SrFe₂O₆ in P3̄1m, no. 162 | r2SCAN | calculated density: 4.44 g/cm3 | energy relative to competing phases: -40 meV atom⁻¹ | energy of cohesion: 4.91 eV atom⁻¹
Li2Zr2As3 in R-3m, no spin | r2SCAN | formation energy: -1.1 eV atom⁻¹
RuBe in P6₃/mmc, no. 194 | r2SCAN | calculated density: 8.58 g/cm3 | energy of cohesion: 5.24 eV atom⁻¹ | DOS at the Fermi level: 0.67 per eV per atom
U₂B₂N in P6̄m2, no. 187 | r2SCAN | maximum on-site magnetic moment: 1.13 μ_B | net magnetization: 0.53 T | modulus of the electron spin polarization P(E_F): 49 % | energetic preference for ferromagnetism over the lowest-lying alternative ordering: 5 meV per magnetic atom
Nb4NiP in P4/mcc | PBE | formation energy: -0.5 eV atom⁻¹
CrMnGaC in R3m, no. 160 | PBE | calculated density: 7.00 g/cm3 | energy relative to competing phases: 12 meV atom⁻¹ | energy of cohesion: 4.75 eV atom⁻¹ | DOS at the Fermi level: 0.47 per eV per atom
Cs3CrCl6 in P21/c | PBE | maximum on-site magnetic moment: 2.67 μ_B | net magnetization: 0.00 T | energetic preference for ferromagnetism over the lowest-lying alternative ordering: 0.0 meV per magnetic atom
KO in Cmce, no. 64 | PBE | calculated density: 2.32 g/cm3 | energy relative to competing phases: -76 meV atom⁻¹ | energy of cohesion: 3.04 eV atom⁻¹; vs expt.: density = 2.4 g/cm³
Sc₂Ir in I4/mcm, no. 140 | r2SCAN | calculated E_g: 0.0 eV
SrGe₂O₅ in P1̄, no. 2 | r2SCAN | ε_elec from r2SCAN: 3.56
Ba₁₂Ho₇AlO₂₄ in P2, no. 3 | HSE06 | calculated density: 6.85 g/cm3 | energy relative to competing phases: 71 meV atom⁻¹
LiCu2As2 in C2/m | r²SCAN+rVV10 | mean atomic volume: 16 A^3/atom
TiO(OH)2 in Cm | r²SCAN+rVV10, harmonic | lowest zone-center optical phonon frequency from r2SCAN (imaginary modes shown as negative): 156 1/cm | r2SCAN maximum zone-center phonon frequency without the nonanalytic correction: 3677 1/cm | r2SCAN frequency of the softest cell-doubling mode (imaginary shown as negative): 27 1/cm | wavenumber of the largest imaginary mode at the r²SCAN level (written as negative, 0 if absent): 0 1/cm | upper limit of the r2SCAN phonon spectrum: 3682 1/cm | average phonon frequency ⟨ω⟩ calculated with r2SCAN: 802 1/cm
Li₃NiMn₂O₆ in C2, no. 5 | r²SCAN+U | maximum on-site magnetic moment: 3.35 μ_B | net magnetization: 0.00 T | energetic preference for ferromagnetism over the lowest-lying alternative ordering: -35.8 meV per magnetic atom
RbTl₂ScF₆ in Fm3̄m, no. 225 | HSE06 | calculated E_g: 6.0 eV
Ca₂(CN₂)Te in P2/m, no. 10 | HSE06 | calculated E_g: 2.0 eV